r2SCAN meta-GGA run on LaMgCuP2 (space group P3m1, No. 156) finished: heat of formation = -1.1 eV atom⁻¹
r2SCAN meta-GGA run on ordered BeTe0.75Se0.25 (space group P-4m2, No. 115) finished: heat of formation = -0.6 eV atom⁻¹
r2SCAN+U run on LiV(PO4)F (space group P-1) finished: heat of formation = -2.7 eV atom⁻¹
r2SCAN+rVV10 run on NbOF3 (space group Cmcm, No. 63) finished: heat of formation = -3.3 eV atom⁻¹
r2SCAN meta-GGA run on ZrSnO4 (space group Cmmm, No. 65) finished: heat of formation = -2.8 eV atom⁻¹
r2SCAN meta-GGA run on SrMnOSe (space group P21/m, No. 11) finished: heat of formation = -2.1 eV atom⁻¹
r2SCAN meta-GGA run on V3Rh (space group Pm-3n, No. 223) finished: heat of formation = -0.4 eV atom⁻¹
r2SCAN+rVV10 run on CuIn3Sb2Te2 (space group P-4m2) finished: heat of formation = -0.3 eV atom⁻¹
r2SCAN+rVV10 run on BaLaCuSe2S (space group Cmcm) finished: heat of formation = -1.9 eV atom⁻¹
r2SCAN meta-GGA run on AgBi3O2(PO4)2 (space group P1, No. 1) finished: heat of formation = -1.8 eV atom⁻¹
r2SCAN meta-GGA run on SD-Li2PO2N finished: heat of formation = -2.1 eV atom⁻¹
r2SCAN+rVV10 run on TaTe4 (space group P4/mcc, No. 124) finished: heat of formation = -0.3 eV atom⁻¹
r2SCAN meta-GGA run on BaPd2As2 (space group I4/mmm, No. 139) finished: heat of formation = -0.9 eV atom⁻¹
r2SCAN meta-GGA run on LiSbF6 (space group R-3, No. 148) finished: heat of formation = -2.7 eV atom⁻¹
r2SCAN meta-GGA run on BaHf(AsO4)2 (space group C2/m, No. 12) finished: heat of formation = -2.4 eV atom⁻¹
r2SCAN meta-GGA run on ScZr3Sb2 (space group I4mm, No. 107) finished: heat of formation = -0.8 eV atom⁻¹